DFT-PBE gives UIrGe (space group Pnma, no. 62) a volumetric mass density of 14.82 g/cm^3, an energy relative to competing phases of -57 meV per atom, an energy of cohesion of 6.36 eV per atom and a DOS at the Fermi level of 1.18 per eV per atom.
DFT-r2SCAN gives Nb2Co2GaSb (space group I-42d, no. 122) a volumetric mass density of 8.38 g/cm^3, an energy relative to competing phases of -16 meV per atom and an energy of cohesion of 5.01 eV per atom.
DFT-r2SCAN predicts that UAu2 (space group P6/mmm, no. 191) has a volumetric mass density of 16.73 g/cm^3, an energy relative to competing phases of -99 meV per atom, an energy of cohesion of 4.59 eV per atom and a DOS at the Fermi level of 0.39 per eV per atom.
DFT-r2SCAN gives SrBe2N2 (space group I4/mcm, no. 140) (without spin polarization) a volumetric mass density of 3.75 g/cm^3 and an energy of cohesion of 5.02 eV per atom.
DFT-r2SCAN gives LiTiON (space group Imma, no. 74) a volumetric mass density of 3.84 g/cm^3 and an energy of cohesion of 5.67 eV per atom.
r²SCAN+rVV10 gives La3CuO5Cl (space group P4/nmm, no. 129) a volumetric mass density of 6.30 g/cm^3, an energy relative to competing phases of 4 meV per atom and an energy of cohesion of 6.36 eV per atom.
r²SCAN+U predicts that SrGdCoO4 (space group I4mm, no. 107) has a volumetric mass density of 7.20 g/cm^3 and an energy relative to competing phases of 18 meV per atom.
r²SCAN+U gives Yb6Ni3Al7O24 (space group R-3c, no. 167) a volumetric mass density of 6.92 g/cm^3 and an energy relative to competing phases of 37 meV per atom.
r²SCAN+U gives Mn2VF6 (space group P312, no. 149) a volumetric mass density of 4.01 g/cm^3 and an energy relative to competing phases of 26 meV per atom.
DFT-r2SCAN gives MnBeGe (space group P4/nmm, no. 129) a volumetric mass density of 5.72 g/cm^3, an energy relative to competing phases of 159 meV per atom, an energy of cohesion of 3.65 eV per atom and a DOS at the Fermi level of 0.33 per eV per atom.
r²SCAN+rVV10 predicts that HgB2O3F (space group P-3) has a volumetric mass density of 5.53 g/cm^3, an energy relative to competing phases of 29 meV per atom and an energy of cohesion of 5.46 eV per atom.
DFT-r2SCAN predicts that MnGaP2 (space group I-42d, no. 122) has a volumetric mass density of 3.78 g/cm^3, an energy relative to competing phases of 212 meV per atom, an energy of cohesion of 3.54 eV per atom and a DOS at the Fermi level of 0.21 per eV per atom.
DFT-r2SCAN gives Cr2H5 (space group C2/c, no. 15) a volumetric mass density of 3.38 g/cm^3 and an energy of cohesion of 2.57 eV per atom.
DFT-PBE gives DyPdHg (space group P-62m) a volumetric mass density of 11.93 g/cm^3, an energy relative to competing phases of -22 meV per atom and a DOS at the Fermi level of 0.78 per eV per atom.
DFT-r2SCAN gives Li2ZrBr4Cl2 (space group Fddd, no. 70) a volumetric mass density of 3.42 g/cm^3 and an energy of cohesion of 3.69 eV per atom.
r²SCAN+rVV10 predicts that cesium triborate (CsB3O5) (space group P2_12_12_1, no. 19) has a volumetric mass density of 3.47 g/cm^3, an energy relative to competing phases of -15 meV per atom and an energy of cohesion of 6.40 eV per atom. In experiments on CsB3O5 (P212121), the density is 3.357 g/cm³ (single crystal, calculated from X-ray cell).